Simulation summary

| crystal | case | theory | remark | stable charge state at the a-HfO₂ VBM [e] | stable charge state with the Fermi level at the conduction band minimum of a-HfO₂ [e] |
|---|---|---|---|---|---|
| O_i point defect near the interface of a-HfO₂ on a-Al₂O₃ | 3.2 Å into amorphous HfO₂ from interface 2, bonded to 1 Al + 1 Hf + 1 O at charge +2 and to 1 Al + 2 Hf at charge -2 | r2SCAN | one site in one model; shallow levels aren't counted; its depth differs with its charge | 1 | -2 |
| an O vacancy with added H near the interface of amorphous HfO2 on amorphous SiO2 | 2.0 Å into the amorphous HfO2 from interface 1 | r2SCAN | one site in one model; shallow levels aren't counted; the passivant doesn't stay bonded at the defect; a nearby site is lower; a lower state of another sort isn't counted; includes a wider rearrangement of the stack | 3 | -3 |